rMS-RPBEl run on Lu2Au2In (P4/mbm), Cd substituting for Au, 1 in 12 finished: density of states within about 0.4 eV of the Fermi level = 0.515 states/eV per atom
PBEsol run on MgRuIrGe (F-43m), neutral Ge vacancy, 32-atom cell finished: density of states within about 0.4 eV of the Fermi level = 0.702 states/eV per atom